| Crystal | Space group | Functional | Formation energy [eV per atom] | measured |
|---|---|---|---|---|
| Mg8Ni15PtO24 | Cmm2 | r²SCAN+U | -1.8 | - |
| Al3Mo8N16 | P63/mmc | DFT-r2SCAN | -0.7 | - |
| CaO | P63/mmc | DFT-r2SCAN | -3.1 | CaO (cubic, Fm-3m): formation enthalpy -635.1 kJ/mol (298 K) |
| Sr4Nd4Ga3AlO16 | C2 | rev-vdW-DF2 | -3.0 | - |
| VS | P63/mmc | DFT-r2SCAN | -1.3 | formation enthalpy -0.974 eV/atom (B8, 298 K) |
| Ni8O7 | Pmmm | DFT-r2SCAN | -1.0 | - |
| Nb9Ir26Zn9 | C2/m | DFT-r2SCAN | -0.5 | - |
| AlSbSiO6 | P42nm | DFT-r2SCAN | -2.5 | - |
| Heusler ScPd2Al | - | DFT-r2SCAN | -1.0 | - |
| SrB2O4 | Pbcn | DFT-r2SCAN | -2.9 | - |
| VO2(OH) | P21/c | r²SCAN+U+rVV10 | -1.9 | - |
| OsMoN4H2 | Pm | r²SCAN+rVV10 | -0.1 | - |
| Ca2WTeO8 | P2 | DFT-r2SCAN | -2.4 | - |
| TbYSb2 | P-3m1 | r²SCAN+rVV10 | -1.3 | - |
| KBaHgSeSF | Pmmn | r²SCAN+rVV10 | -1.9 | - |
| HfTi2Ir5 | Cmmm | OFR2 | -0.8 | - |
| K3TaF8 | P63mc | DFT-r2SCAN | -3.4 | - |
| Pd8Cu7In3 | Cmmm | vdW-DF-cx | -0.3 | - |
| Ca4BiI5 | C2/m | r²SCAN+rVV10 | -1.7 | - |
| CrPt5Si | P4/mmm | DFT-r2SCAN | -0.5 | - |
| half-Heusler TaIrGe | - | DFT-r2SCAN | -0.7 | - |
| Cs3YF6 | Ia-3 | r²SCAN+rVV10 | -3.6 | - |
| Sc2TeSe2 | R-3m | r²SCAN+rVV10 | -1.7 | - |
| MgHg4SeS4 | P1 | r²SCAN+rVV10 | -0.5 | - |